First-principles data

[r²SCAN] Y₂CuO₄ in Cmce, orthorhombic: calculated density = 5.80 g/cm3, energy of cohesion = 6.32 eV/atom
[r²SCAN] BaGa₄O₇ in Pm, monoclinic: calculated density = 5.64 g/cm3, energy of cohesion = 5.06 eV/atom
[r²SCAN] monoclinic GeP in C2/m: calculated density = 3.78 g/cm3, energy relative to competing phases = -13 meV/atom, energy of cohesion = 3.66 eV/atom [lab value: GeP (tetragonal high-pressure phase (distorted NaCl), quenched, I4mm): density 4.9 g/cm³ (X-ray density)]
[r²SCAN] AlPO₄ (aluminum phosphate) in P4̄m2, tetragonal: calculated density = 3.24 g/cm3, energy relative to competing phases = 203 meV/atom, energy of cohesion = 5.71 eV/atom [lab value: AlPO4 (berlinite, P3121): density 2.56 g/cm³]
[r2SCAN+rVV10] MoNi₃As₃ in P6₃mc, hexagonal: calculated density = 8.17 g/cm3, energy relative to competing phases = 128 meV/atom, energy of cohesion = 4.47 eV/atom, DOS(EF) = 0.42 per eV per atom
[r²SCAN] Ba3Y2P4 in R32: calculated density = 4.00 g/cm3, energy relative to competing phases = 93 meV/atom, energy of cohesion = 4.53 eV/atom
[r²SCAN] HgAu2In4Te8 in P-42m: calculated density = 6.50 g/cm3, energy relative to competing phases = 2 meV/atom, energy of cohesion = 2.71 eV/atom
[r²SCAN] IrCu₂Ag in P4/nmm, tetragonal: calculated density = 13.07 g/cm3, energy relative to competing phases = 34 meV/atom, energy of cohesion = 4.41 eV/atom, DOS(EF) = 0.44 per eV per atom
[r2SCAN+U] Ni₃IrO₅ in P2₁/c, monoclinic: calculated density = 8.59 g/cm3, energy relative to competing phases = 67 meV/atom, DOS(EF) = 0.16 per eV per atom
[r²SCAN] RuIrSn₆ in Cmce, orthorhombic, spin-unpolarized: calculated density = 9.31 g/cm3, energy of cohesion = 4.21 eV/atom, DOS(EF) = 0.515 per eV per atom
[r²SCAN] CaNdCo₃ in Cmc2₁, orthorhombic: calculated density = 6.34 g/cm3, DOS(EF) = 0.493 per eV per atom
[r2SCAN+rVV10] CaAl2TaS6 in P2/m: calculated density = 3.72 g/cm3, energy relative to competing phases = 89 meV/atom, energy of cohesion = 5.08 eV/atom